Fe2Ni in I4/mmm, (110) surface, 8.8 Å film by PET-OMat-S (machine-learned potential) → E$_{surf}$ 2.48 J/m2
Co2 Fe3 Ni1 in P4/mmm by PBEsol → lattice constant a 2.838 Å, unit cell dimension c 8.183 Å